PET-MAD-S 1.6 (machine-learned potential) gives PdAu2Sn2Sb (P-4m2) a wavenumber of the lowest-lying optical phonon at the Brillouin zone centre (negative if imaginary) of -31.30 cm^-1.
GFN1-xTB (tight binding) gives GaAlP2 (P3m1) (pressurized to 8 GPa) a wavenumber of the lowest-lying optical phonon at the Brillouin zone centre (negative if imaginary) of 58.74 cm^-1.
EAM (force field) predicts that Fe2CoPd (P-6m2) has a wavenumber of the lowest-lying optical phonon at the Brillouin zone centre (negative if imaginary) of 66.96 cm^-1.
DFT-PBEsol predicts that θ-Al2O3 (C2/m) ([001] axis strained uniaxially by +2%) has a wavenumber of the lowest-lying optical phonon at the Brillouin zone centre (negative if imaginary) of 189.3 cm^-1, an average high-frequency dielectric constant of 3.210 and a n_avg (long-wavelength limit, mean over directions) of 1.792. Experiment gives unstrained Al2O3 (phase not stated) an electronic permittivity of 3.1 (from n squared) and a refractive index of 1.77 (at 589 nm).
SevenNet-l3i5 (machine-learned potential) predicts that Ba3Ru2SnO9 (Cmmm) has a wavenumber of the lowest-lying optical phonon at the Brillouin zone centre (negative if imaginary) of 81.28 cm^-1.
PET-OMat-S (machine-learned potential) gives RbNiCl3 (P63/mmc) (-3% biaxial strain in the (0001) plane, other dimensions held) a wavenumber of the lowest-lying optical phonon at the Brillouin zone centre (negative if imaginary) of 38.81 cm^-1.
rev-vdW-DF2 predicts that BAs (P63/mmc) (+1% biaxial strain in the (0001) plane) has a wavenumber of the lowest-lying optical phonon at the Brillouin zone centre (negative if imaginary) of 26.79 cm^-1.
Tersoff (force field) gives GeSi3 (Pmn2_1) ((010)-plane biaxial strain: +3%, cell clamped out of plane) a wavenumber of the lowest-lying optical phonon at the Brillouin zone centre (negative if imaginary) of 133.4 cm^-1.
MACE-MPA-0 (machine-learned potential) predicts that ScNbO4 (Cmmm) has a wavenumber of the lowest-lying optical phonon at the Brillouin zone centre (negative if imaginary) of -143.7 cm^-1.
PET-MAD-S 1.6 (machine-learned potential) gives W4BTe (I-4m2) a wavenumber of the lowest-lying optical phonon at the Brillouin zone centre (negative if imaginary) of -75.37 cm^-1.
PET-MAD-S 1.6 (machine-learned potential) gives alpha-GeTe (R3m) (+2.4% [0001] uniaxial strain, lateral dimensions fixed) a wavenumber of the lowest-lying optical phonon at the Brillouin zone centre (negative if imaginary) of 117.0 cm^-1.
MACE-MPA-0+D3(BJ) (machine-learned potential) predicts that SnGe2SiO8 (P3m1) has a wavenumber of the lowest-lying optical phonon at the Brillouin zone centre (negative if imaginary) of -162.1 cm^-1.
DFT-PBEsol predicts that GaAlPSb (R3m) (+1.5% equibiaxial strain in (10-10)) has a wavenumber of the lowest-lying optical phonon at the Brillouin zone centre (negative if imaginary) of 68.64 cm^-1.
DFT-PBEsol predicts that LaCu2In (Fm-3m) has a wavenumber of the lowest-lying optical phonon at the Brillouin zone centre (negative if imaginary) of 85.05 cm^-1.
DFT (r2SCAN) gives Zn2SSe (P3m1) a wavenumber of the lowest-lying optical phonon at the Brillouin zone centre (negative if imaginary) of 62.73 cm^-1.
DFT-PBEsol gives a nanosheet of GaS a wavenumber of the lowest-lying optical phonon at the Brillouin zone centre (negative if imaginary) of 68.86 cm^-1.
GFN1-xTB (tight binding) predicts that Ge3Si5 (Amm2) (-1% equibiaxial strain in (100)) has a wavenumber of the lowest-lying optical phonon at the Brillouin zone centre (negative if imaginary) of 62.98 cm^-1.
DFT-PBEsol predicts that willemite-II Si3N4 (I-43d) (at 12 GPa) has a wavenumber of the lowest-lying optical phonon at the Brillouin zone centre (negative if imaginary) of 268.9 cm^-1.
PET-OMat-S (machine-learned potential) predicts that ZrTi2Si2Ge (Cmmm) has a wavenumber of the lowest-lying optical phonon at the Brillouin zone centre (negative if imaginary) of -63.51 cm^-1.
PET-OMAD-S (machine-learned potential) predicts that InAl2BP4 (P3m1) ([0001] axis strained uniaxially by -0.75%) has a wavenumber of the lowest-lying optical phonon at the Brillouin zone centre (negative if imaginary) of 47.95 cm^-1.
r2SCAN+D3(BJ) gives S (P3_221) a wavenumber of the lowest-lying optical phonon at the Brillouin zone centre (negative if imaginary) of 122.7 cm^-1.
DFT-PBEsol predicts that TaRuZn2 (Fm-3m) has a wavenumber of the lowest-lying optical phonon at the Brillouin zone centre (negative if imaginary) of 114.1 cm^-1.
PBEsol+D3(BJ) gives Mg2ZnO3 (P-3m1) (-1.5% [0001] uniaxial strain, lateral dimensions fixed) a wavenumber of the lowest-lying optical phonon at the Brillouin zone centre (negative if imaginary) of 155.9 cm^-1, an average high-frequency dielectric constant of 3.728, a n_avg (long-wavelength limit, mean over directions) of 1.931 and a double refraction (ne − no) of -0.026.
PET-OMat-S (machine-learned potential) gives Ti2RuFeO6 (R3) (remark: doubtful: it relaxed to a cell whose proportions differ from the given one's by over 8%) a wavenumber of the lowest-lying optical phonon at the Brillouin zone centre (negative if imaginary) of 87.41 cm^-1.